{"formula": "monoclinic HfO2", "sg": "P21/c, No. 14", "case": "interstitial nitrogen (N_i), charge -1, at a 3-fold site of O, C1 symmetry, local vibrational mode: the only one, mainly a stretch of O-N", "xc": "r²SCAN", "remark": "the structure may be metastable in r2SCAN", "fractional contribution of the defect's nitrogen atom to the kinetic energy of the mode": 0.52, "squared amplitude of the normalised mass-weighted eigenvector on one O atom at a distance of 1.50 Å from the defect N": 0.46}
{"formula": "bixbyite In2O3", "sg": "Ia-3, No. 206", "case": "silicon-nitrogen pair (SiIn–NO), charge +3, C1 symmetry, local vibrational mode: the highest of 6, mainly a stretch of O-N", "xc": "r²SCAN", "fractional contribution of the defect's nitrogen atom to the kinetic energy of the mode": 0.54, "squared amplitude of the normalised mass-weighted eigenvector on one O atom at a distance of 1.37 Å from the defect N": 0.44, "angle between ⟨111⟩ and the displacement of the defect N atom [°]": 6}
{"formula": "diamond cubic Si", "sg": "Fd-3m, No. 227", "case": "oxygen-platinum pair (O_i–Pt_Si), charge 0, Cs symmetry, local vibrational mode: the highest of 2, an asymmetric Si-O-Si stretch", "xc": "r²SCAN", "fractional contribution of the defect's oxygen atom to the kinetic energy of the mode": 0.81, "greater of the fractional contributions to the mode kinetic energy from the 2 Si neighbours 1.62 Å away from the O of the defect": 0.10, "lower of the kinetic energy distribution (KED) fractions for the 2 silicon atoms 1.62 Å from the defect's oxygen": 0.09, "angle between ⟨111⟩ and the displacement of the defect O atom [°]": 0}
{"formula": "quartz (SiO2)", "sg": "P3221, No. 154", "case": "hydrogen-carbon pair (H_i–C_Si), charge -1, C1 symmetry, local vibrational mode: the 3rd highest of 6, a bend or wag of H across its bond to C", "xc": "r²SCAN", "fractional contribution of the defect's hydrogen atom to the kinetic energy of the mode": 0.88, "fractional contribution of the defect's carbon atom to the kinetic energy of the mode": 0.06, "squared amplitude of the normalised mass-weighted eigenvector on one O atom at a distance of 1.40 Å from the defect C": 0.05, "angle between the c axis and the displacement of the defect H atom [°]": 88}